Relaxed structures from a DFT study of the reaction Si-O + HCl → Si-Cl + H-O of one molecule with one Si-O bond in amorphous MgSiO3

They can include metastable forms, forms that only their symmetry keeps from distorting, and reference structures, such as a clean host or a free molecule. Many lattices were held, and may come from another functional. Learned potentials proposed many of the starting structures, and made any amorphous part.

A cell of the film after the reaction (1 Cl, 1 H, 22 Mg, 66 O and 22 Si atoms), relaxed in r2SCAN+rVV10:
112
Lattice="10.9945 -0.0301 -0.0708 -0.03 10.5955 -0.1813 -0.0711 -0.1812 11.2351" pbc="T T T"
Mg 2.598 1.337 0.121
O 2.894 8.011 0.056
O 3.971 10.445 0.12
Si 1.073 4.448 0.326
O 4.214 3.724 0.489
Mg 6.912 1.389 0.565
Si 9.323 3.45 0.628
O 8.187 4.574 0.922
Mg 4.699 6.63 0.994
Si 3.419 9.255 1.018
O 10.305 9.435 1.054
O 10.765 3.975 1.17
O 8.921 1.977 1.299
O 1.983 5.349 1.361
O 8.166 7.154 1.356
O 6.896 10.253 1.412
Si 4.432 2.851 1.833
O 4.746 8.572 1.777
O 3.231 1.801 1.918
O 6.036 5.568 1.89
Si 7.658 5.805 1.959
Mg 8.552 8.919 2.018
O 5.942 2.369 2.11
O 2.355 9.76 2.127
Si 5.922 9.571 2.476
Mg 0.454 10.115 2.6
O 0.071 1.503 2.929
Si 9.447 1.491 2.876
Si 1.703 5.971 2.875
O 0.51 7.099 2.864
O 8.978 0.014 3.322
Mg 3.321 0.516 3.391
O 3.085 6.728 3.366
Cl 3.85 3.958 3.471
O 7.912 5.391 3.547
O 6.811 8.726 3.497
O 5.223 0.104 3.638
Mg 5.976 4.805 3.697
O 8.668 2.575 3.762
O 1.256 4.777 3.843
Mg 6.788 1.65 3.858
O 9.155 7.929 3.904
Mg 1 2.861 3.953
Si 10.717 7.615 4.125
O 0.38 9.205 4.418
Mg 7.288 7.123 4.611
O 2.377 1.624 4.655
O 5.421 6.359 4.656
Si 3.909 6.914 4.851
Mg 8.421 9.634 4.888
O 6.332 3.306 4.969
Mg 8.499 4.044 5.035
O 4 8.45 5.338
Mg 5.477 9.841 5.365
O -0.028 6.679 5.462
O 7.335 0.666 5.594
O 0.273 3.343 5.764
Mg 1.212 5.168 5.83
O 3.074 6.013 5.938
O 10.803 0.742 6.048
O 7.022 8.573 6.019
Si 0.149 9.755 6.036
Si 3.107 1.649 6.088
O 4.031 0.391 6.28
O 3.952 3.057 6.294
O 8.029 5.901 6.286
Si 5.557 3.248 6.397
O 9.747 9.015 6.356
O 8.565 2.946 6.717
Si 0.343 2.134 6.827
Mg 9.687 7.091 6.828
Si 7.673 1.597 6.907
O 1.409 9.431 6.886
Mg 3.296 9.308 7.031
O 5.668 4.732 7.051
O 1.957 1.828 7.248
O 6.182 2.134 7.374
Si 6.978 5.622 7.511
Mg 3.681 5.254 7.643
Si 6.564 8.491 7.564
O 5.343 9.493 7.775
O 1.743 4.598 7.892
O 6.125 6.957 7.926
O 10.446 5.761 8.039
O 8.324 0.722 8.097
O 10.836 2.468 8.241
Mg 9.351 3.881 8.406
O 7.839 8.774 8.557
O 7.723 4.966 8.762
Si 0.891 5.645 8.81
Mg 2.337 2.952 8.894
O 2.027 6.841 8.883
O 3.071 9.23 9.039
O 4.031 4.062 9.145
Si 8.028 10.286 9.143
Mg 4.72 10.382 9.506
O 3.822 1.652 9.833
H 5.573 6.698 9.788
Si 2.122 8.2 9.788
O 9.481 10.336 9.934
Mg 10.651 1.619 9.954
O 0.55 8.55 10.088
O 6.771 0.116 10.167
Si 4.656 3.03 10.208
O 9.31 3.018 10.286
O 0.573 5.249 10.35
O 6.232 2.863 10.466
Mg 6.909 4.721 10.514
O 5.561 6.15 10.583
O 1.534 2.935 10.789
Si 10.736 9.676 10.832
O 0.748 0.407 11.084

A cell of the film after the reaction (1 Cl, 1 H, 22 Mg, 66 O and 22 Si atoms), relaxed in r2SCAN+rVV10:
112
Lattice="11.1061 0.2487 0.2754 0.2443 10.8023 -0.1162 0.2695 -0.1148 10.902" pbc="T T T"
Si 4.912 7.321 0.241
O 5.669 8.724 0.358
O 4.716 3.156 0.55
O 10.153 6.434 0.487
O 9.273 1.401 0.64
Mg 8.627 8.201 0.743
O 4.544 0.461 0.823
Si 3.771 1.833 0.766
O 5.7 6.034 0.763
O 10.205 9.534 0.793
O 9.351 3.994 1.062
O 1.336 6.62 1.127
O 3.668 7.593 1.228
Mg 3.7 9.679 1.154
Mg 7.611 2.833 1.355
Mg 6.443 10.411 1.392
Si 9.498 5.481 1.633
O 8.09 6.319 1.774
Mg 10.259 2.366 1.987
Si 6.568 5.808 2.121
O 3.071 2.336 2.19
Si 2.558 6.851 2.157
O 2.447 10.685 2.249
O 6.804 1.294 2.289
O 6.466 4.27 2.458
O 7.509 8.972 2.542
Mg 4.385 3.945 2.551
O 3.115 5.477 2.757
O 4.954 9.408 3
Si 2.039 1.312 3.093
O 0.533 1.948 3.09
O 10.201 5.496 3.079
O 6.027 6.833 3.302
O 2.248 7.932 3.284
O 8.865 2.371 3.375
Si 6.205 8.507 3.441
Si 7.435 1.667 3.711
Mg 3.094 9.784 4.02
O 9.936 7.939 4.167
Mg 8.616 9.306 4.218
Si 9.819 6.353 4.44
O 4.49 4.216 4.505
Mg 0.769 7.925 4.513
O 0.757 9.889 4.471
O 7.637 0.307 4.648
O 2.679 1.117 4.569
O 6.323 2.469 4.553
Mg 3.113 5.51 4.774
Mg 10.31 2.335 4.962
O 6.796 8.548 4.995
O 8.493 5.817 5.125
Si 5.566 3.55 5.449
O 1.944 4.032 5.437
O 11.203 6.208 5.351
Mg 6.703 6.529 5.578
O 4.042 9.142 5.705
O 2.164 7.061 5.785
O 8.494 2.29 5.948
Si 0.541 4.62 5.923
Mg 2.662 2.311 6.078
O 10.409 3.909 6.066
O 9.482 10.487 6.212
Si 11.27 10.548 6.159
Si 7.96 0.829 6.253
O 6.474 4.572 6.295
O 4.656 6.632 6.304
Si 3.496 7.789 6.363
Mg 8.485 4.244 6.517
O 4.681 2.676 6.575
O 11.27 1.282 6.693
Mg 6.029 9.312 6.707
O 6.308 0.645 6.82
O 0.418 9.074 6.903
O 0.806 5.06 7.517
O 7.095 6.998 7.527
Mg 0.798 7.212 7.563
Si 5.158 1.529 7.65
O 9.815 7.353 7.793
O 3.673 0.853 7.882
Mg 5.535 5.836 7.945
O 2.966 8.057 7.899
Mg 9.672 9.261 7.947
O 7.752 9.607 7.948
O 2.144 2.829 8.203
H 7.748 10.521 8.286
O 8.638 5.055 8.385
Si 8.467 6.68 8.415
O 5.232 9.312 8.51
Cl 8.372 1.649 8.56
Mg 10.752 1.366 8.677
Si 1.008 3.937 8.726
Si 2.539 1.365 8.974
O 1.317 0.376 9.058
O 5.637 1.97 9.106
Si 3.94 8.567 9.102
O 5.195 4.506 9.184
O 10.841 3.271 9.293
O 10.328 10.416 9.399
O 0.922 7.435 9.538
O 4.622 7.091 9.612
Mg 6.935 8.934 9.591
Mg 9.061 3.84 9.833
O 8.175 7.372 9.878
Mg 1.05 9.411 9.93
Si 5.824 3.355 10.025
O 1.415 4.844 10.003
O 3.079 9.261 10.257
O 2.965 1.773 10.463
O 7.331 3.437 10.556
Si 0.884 6.274 10.623
O 8.091 10.03 10.86
Si 9.634 10.569 10.896
